Computed values

Crystal, Space group, Case, Theory, Work function [eV]
Sm2TaC2N, P-3m1, (10-10)-oriented surface, r2SCAN, 2.4
Y2C2Te, I41/amd, (001)-oriented surface, r²SCAN+rVV10, 3.5
SrNb2Se4, P212121, (001) surface, r²SCAN+rVV10, 1.6
SrCa3Zr16C12N8, R-3m, (0001)-oriented surface, r2SCAN, 2.7
cubic NiP2, Pa-3, "(111) surface, no spin", r2SCAN, 5.1
intermetallic Ca5Au2Tl4, Pbam, (111)-oriented surface, r2SCAN, 3.0
intermetallic CoPdPt2, P4/mmm, (102)-oriented surface, r2SCAN, 5.2
ruthenium boride (Ru2B), P63/mmc, (20-21)-oriented surface, r2SCAN, 4.9
Ta2Nb3Te4, C2/m, (103) surface, r2SCAN, 4.0
LaTa2O6, C2/m, (110) surface, r²SCAN+rVV10, 3.2
titanium palladium silicide (TiPdSi), Pnma, (101)-oriented surface, r2SCAN, 4.0
zirconium nitride (Zr3N), P6322, (11-20)-oriented surface, LDA, 3.6
Heusler Rh2MnPb, -, (111)-oriented surface, r2SCAN, 4.0
Ho3Pt2, R-3, (10-10) surface, r2SCAN, 3.4
palladium zirconium nitride (PdZr2N3), P21/m, (10-1)-oriented surface, r2SCAN, 4.2
intermetallic HfTi2, P6/mmm, (11-20)-oriented surface, r2SCAN, 4.2